Simulation summary

Ga,Ta-codoped polar orthorhombic Hf0.5Zr0.5O2 (Pca2₁) with 6.25% Ga and 6.25% Ta on the cation sites, stress-free, one quasi-random Hf14Zr14Ga2Ta2O64 cell, uniform polarization reversal with oxygen crossing the cation planes, through Pbcm by r2SCAN+rVV10 (remark: this method missed its lab check; real films switch at far lower fields) -> intrinsic Ec from the steepest slope of the path (forward) 14.2 MV/cm, backward-switching intrinsic Ec, from the steepest gradient of the energy–polarization path 13.4 MV/cm
isolated slab with 8 metal-atom layers built from bulk ferroelectric Pca21 ZrO2 in the (110) orientation, polar axis c, at +3% biaxial strain, bare by PBEsol on r2SCAN+rVV10 geometries (remark: not checked against measurements) -> surface energy σ (mean of both faces, relative to the equally strained crystal) 1.40 J m-2, energy difference ΔE relative to the undeformed monoclinic (P21/c) bulk crystal 563.3 meV per cation, parent-crystal energy at the film's strain, referenced to the bulk monoclinic P21/c phase at zero strain 134.2 meV per cation, absolute vacuum-level difference between the two surfaces 0.00 eV
the reaction CCCHCHCCC* → CCHCHCC* + C2* on Ru(0001) by rev-vdW-DF2 (remark: the barrier may be too low, as DFT didn't follow the whole path) -> stretched C–C distance of the dissociating bond in the transition state 1.99 Å, ν_imag of the transition state (magnitude, slab frozen) 257 cm-1, net Bader charge on the adsorbate in the activated complex -1.92 e, ZPE difference between transition state and initial state -0.08 eV
Si(100)-(2×1), with one H on each dimer atom, O atom (in C11H21O2; bonded to C, and to Si of the surface; accepting an H bond from O) of reacted 2,2,6,6-tetramethyl-3,5-heptanedione (enol) (turned into C11H21O2 (with H from the slab, on Si)), coverage 0.42 per nm² by r2SCAN ΔSCF on r2SCAN+rVV10 geometries (remark: its lab check passed, but had no case like this; other products may be lower) -> BE(O 1s) relative to E_vac of the surface prior to adsorption (single-line experimental calibration) 536.35 eV